tetragonal BaO2 [I4/mmm]
functional: HSE06
calculated least direct gap: 3.72 eV
calculated band gap with spin-orbit coupling: 3.71 eV
density: 5.66 g/cm³
energy above competing phases: -205 meV/atom
observed: density = 5.43 g/cm³ (tetragonal)